formula & case & theory & remark & result \\
\hline
dissociation of adsorbed CH$_{3}$C(CH)O into adsorbed CH$_{3}$CCH and O on the Co/Si-terminated CoSi$_{2}$(110) surface & - & harmonic transition-state theory on rev-vdW-DF2 & this method missed its lab check on barriers & log10 of the forward rate coefficient in s⁻¹ at 200 °C 8.0; log10 of the forward rate coefficient in s⁻¹ at 300 °C 8.8; log10 of the forward rate coefficient in s⁻¹ at 400 °C 9.4; log10 of the reverse rate constant in s⁻¹ at 300 °C, per site at unit coverages -0.7 \\
dissociation step *CC(CF$_{3}$)O → *CF$_{3}$CO + *C on the (100) facet of Ir & - & harmonic transition-state theory on r²SCAN+rVV10//rev-vdW-DF2 & the same calculation in rev-vdW-DF2 missed its lab check on barriers & log10 of the forward rate coefficient in s⁻¹ at 200 °C 3.7; log10 of the forward rate coefficient in s⁻¹ at 300 °C 5.4; log10 of the forward rate coefficient in s⁻¹ at 400 °C 6.5; log10 of the reverse rate constant in s⁻¹ at 300 °C, per site at unit coverages -3.9 \\
AlF* dissociation to Al* and F* on Al-terminated NiAl(100) & - & harmonic transition-state theory on r²SCAN+rVV10//rev-vdW-DF2 & the same calculation in rev-vdW-DF2 missed its lab check on barriers & log10 of the forward rate coefficient in s⁻¹ at 200 °C 5.7; log10 of the forward rate coefficient in s⁻¹ at 300 °C 6.8; log10 of the forward rate coefficient in s⁻¹ at 400 °C 7.6; log10 of the reverse rate constant in s⁻¹ at 300 °C, per site at unit coverages 3.7; log10 of the reactive sticking coefficient at 300 °C 0.0 \\
reaction Rh(EtCp)(chd)* → Rh(chd)* + (EtCp)* on Rh(211) precovered with 7.3 CO per nm² & 1.78 nm² cell, chd: 1,3-cyclohexadiene & harmonic transition-state theory on RPBE//rev-vdW-DF2 & the barrier may be far too high, as the path may not begin at the reactant's lowest pose; a lower path may have been missed; may be too fast, as any rise to the separated fragments isn't counted; the reactant is unbound in this method, so this means little & log10 of the forward rate coefficient in s⁻¹ at 200 °C -14.7; log10 of the forward rate coefficient in s⁻¹ at 300 °C -10.1; log10 of the forward rate coefficient in s⁻¹ at 400 °C -6.9 \\
reaction Ru(C2H5)Cp(CO)* → Ru(C2H5)(CO)* + (Cp)* on Ru(10-11) & - & harmonic transition-state theory on RPBE//rev-vdW-DF2 & a bond is so stretched that an adsorbate may be little more than its pieces; only an estimate, as no saddle converged & log10 of the forward rate coefficient in s⁻¹ at 200 °C 11.1; log10 of the forward rate coefficient in s⁻¹ at 300 °C 11.3; log10 of the forward rate coefficient in s⁻¹ at 400 °C 11.5 \\
reaction Ni(EtCp)2* → Ni(cyclo[C(CHCH3)CHCHCHCH])(EtCp)* + H* on Ni/Si-terminated NiSi(111) precovered with 2.6 Si per nm² & slab cell with a surface area of 1.54 nm² & harmonic transition-state theory on rev-vdW-DF2 & this method missed its lab check on clean surfaces' barriers; may be too fast, as any rise to the separated fragments isn't counted & log10 of the forward rate coefficient in s⁻¹ at 200 °C 3.9; log10 of the forward rate coefficient in s⁻¹ at 300 °C 5.6; log10 of the forward rate coefficient in s⁻¹ at 400 °C 6.9; log10 of the reactive sticking coefficient at 300 °C -0.1 \\
H$_{2}$O$_{2}$* dissociation to 2 OH* on Mo(110) with 2.3 ethylcyclopentadienyl (EtCp) per nm² & slab cell with a surface area of 1.75 nm² & harmonic transition-state theory on r²SCAN+rVV10//rev-vdW-DF2 & the same calculation in rev-vdW-DF2 missed its lab check on clean surfaces' barriers; an adsorbed state may be short-lived; no saddle, as the path falls straight to the products & log10 of the forward rate coefficient in s⁻¹ at 200 °C 12.5; log10 of the forward rate coefficient in s⁻¹ at 300 °C 12.4; log10 of the forward rate coefficient in s⁻¹ at 400 °C 12.3 \\
reaction Hf(NH2)CpCl* → Hf(NH2)(Cp)* + Cl* on Hf/N-terminated HfN(100) & - & harmonic transition-state theory on rev-vdW-DF2 & this method missed its lab check on barriers & log10 of the forward rate coefficient in s⁻¹ at 200 °C 7.4; log10 of the forward rate coefficient in s⁻¹ at 300 °C 8.3; log10 of the forward rate coefficient in s⁻¹ at 400 °C 8.9; log10 of the reverse rate constant in s⁻¹ at 300 °C, per site at unit coverages 9.1 \\